[HSE06 hybrid DFT] chalcopyrite MgGeP2 (110), top layer P, then MgGe, from the bulk band edges: ionisation energy = 5.76 eV
[HSE06 hybrid DFT] Gd3YO6 (14-50) (R-3), top layer O (out of GdO), then O, Gd (out of GdO) and Gd4Y2O8, from the bulk band edges: ionisation energy = 6.12 eV
[HSE06 hybrid DFT] MgZn7O8 (10-10) (P3m1), top layer Zn2O2, then MgZnO2, from the bulk band edges: ionisation energy = 7.12 eV
[r²SCAN+U] BaCoO2 (01-12) (P3121), top layer O, then O and Co, from the bulk band edges: ionisation energy = 4.16 eV
[HSE06 hybrid DFT] Ba2ZnN2 (101) (I4/mmm), top layer Ba, then N, from the bulk band edges (remark: The ionisation energy lies outside the usual range, so it may be wrong): ionisation energy = 1.96 eV
[HSE06 hybrid DFT] LaPO4 (P21/c), (011) surface, ending in O over O and La, from the bulk band edges: ionisation energy = 8.24 eV
[r2SCAN meta-GGA] thortveitite-type Ca2As2O7 (010), top layer Ca, then 2 O, from the bulk band edges: ionisation energy = 6.25 eV
[HSE06 hybrid DFT] Li3LaAs2 (0001) (P-3m1), top layer a half layer of Li, then Li and As, from the bulk band edges: ionisation energy = 3.33 eV
[r²SCAN+rVV10] C14H14CuN4O8 (P-1), (01-1) surface, ending in H over H (out of CH), C (out of CH), O, H (out of CH), CN, C (out of CH) and CH, from the bulk band edges: ionisation energy = 4.81 eV
[r²SCAN+rVV10] InGa3Sb4 (100) (P-43m), top layer a half layer of Ga, then 2 Sb, from the bulk band edges: ionisation energy = 4.49 eV
[r2SCAN meta-GGA] BaSn(AsO4)2 (001) (C2/m), top layer a half layer of Ba, then O, from the bulk band edges: ionisation energy = 4.77 eV
[HSE06 hybrid DFT] PdH2S4O14 (001) (P21/c), top layer O, then O and O, from the bulk band edges: ionisation energy = 8.49 eV
[HSE06 hybrid DFT] BaAs2O6 (010) (C2/c), top layer 2 O, then As, from the bulk band edges: ionisation energy = 9.12 eV
[r2SCAN meta-GGA] Ca3SiO (010) (Pnma), top layer a half layer of Ca, then O, from the bulk band edges (remark: The ionisation energy lies outside the usual range, so it may be wrong): ionisation energy = 1.55 eV
[r2SCAN meta-GGA] KAsO3 (010) (P212121), top layer O, then O, from the bulk band edges: ionisation energy = 8.22 eV
[r2SCAN meta-GGA] Li2AgSb (110) (F-43m), top layer Li2AgSb, then Li2AgSb, from the bulk band edges: ionisation energy = 3.73 eV
[HSE06 hybrid DFT] Ni4Nb2O9 (001) (Pbcn), top layer a half layer of Ni, then O, O, O, Nb, Ni, 3 O, Ni, Nb, O, O, O and 2 Ni, from the bulk band edges: ionisation energy = 5.51 eV
[r²SCAN+rVV10] Mg3CdTe4 (100) (P-43m), top layer Cd (out of MgCd), then 2 Te, from the bulk band edges: ionisation energy = 5.85 eV
[r²SCAN+rVV10] Au2SnF8 (1-11) (P-1), top layer F, then F and AuF, from the bulk band edges: ionisation energy = 9.04 eV
[HSE06 hybrid DFT] Na3In(PO4)2 (100) (C2/m), top layer a half layer of O, then Na, from the bulk band edges: ionisation energy = 8.13 eV
[HSE06 hybrid DFT] MgZn2Te3 (Cc), (101) surface, ending in MgZn2Te3 over MgZn2Te3, from the bulk band edges: ionisation energy = 5.86 eV
[HSE06 hybrid DFT] SrPdWO6 (0001) (P312), top layer a half layer of Sr, then 3 O, from the bulk band edges: ionisation energy = 5.21 eV
[HSE06 hybrid DFT] BaCo2(PO4)2 (R-3), (01-12) surface, ending in O over Co, from the bulk band edges: ionisation energy = 6.53 eV
[HSE06 hybrid DFT] C13H13AgN4O3S (P-1), (010) surface, ending in H over 2 H and C, from the bulk band edges: ionisation energy = 5.68 eV
[r²SCAN+rVV10] MgZn3Te4 (110) (I-42m), top layer MgZnTe2, then Te, from the bulk band edges: ionisation energy = 5.49 eV
[r²SCAN+rVV10] HgP2 (0001) (R3m), top layer Hg, then P, from the bulk band edges: ionisation energy = 5.28 eV
[HSE06 hybrid DFT] Mg4Te3Se (100) (P-4m2), top layer Mg2Te2, then Mg2TeSe, from the bulk band edges: ionisation energy = 6.52 eV
[HSE06 hybrid DFT] Ba3Sb4 (101) (Fdd2), top layer Sb, then Sb and 2 Ba, from the bulk band edges: ionisation energy = 3.79 eV
[HSE06 hybrid DFT] SiSeS (C2/m), (001) surface, ending in Se over S, from the bulk band edges: ionisation energy = 6.35 eV
[r²SCAN+U] MnInGaF6 (0001) (P312), top layer a half layer of In, then 3 F, from the bulk band edges: ionisation energy = 5.99 eV
[r²SCAN+rVV10] RbAuSe (Cmcm), (010) surface, ending in Se over Rb, from the bulk band edges: ionisation energy = 4.37 eV
[r2SCAN meta-GGA] NbN (101) (I41md), top layer N, then Nb, from the bulk band edges: ionisation energy = 4.62 eV